Computed values

DFT (r2SCAN) gives a sheet of CdMnCl4 (+3.6% biaxial strain in its plane) a maximum site-projected spin moment of 4.538 μB.
PBE+U predicts that SbFeO₃ [No. 160] (under uniaxial strain of +4.5% in the [1-100] direction) has a maximum site-projected spin moment of 4.244 μB.
DFT (r2SCAN) gives NaMnTi₃O₈ [No. 8] a maximum site-projected spin moment of 3.710 μB.
DFT (r2SCAN) predicts that Ag₂ZnV₂F₁₄ [No. 12] has a maximum site-projected spin moment of 0.930 μB.